Calculated properties

1. ligand redistribution SiBr4(g) + SiCl4(g) → SiBr3Cl(g) + SiBrCl3(g): ωB97X-D3(BJ) entropy of activation at 298 K and 1 bar (singlet pathway, from separated reactants) -161.4 J/(mol K), zero-point energy of the singlet transition state relative to the separated reactants 0.6 kJ/mol
2. amorphous Si44O66 (SiOₓ, x = 1.5), reaction Si-Si + HCl → Si-Cl + H-Si of one molecule with one Si-Si bond, at one representative 2.31 Å bond, attacked Si coordinated to 1 O and 3 Si, leaving Si coordinated to 3 O and 1 Si at 105°, 111° and 116° to that bond: r2SCAN+rVV10 (remark: not checked against measurements; the glass is a bond-switching model) E(pre-reaction complex) − E(empty glass) − E(free molecule) -0.34 eV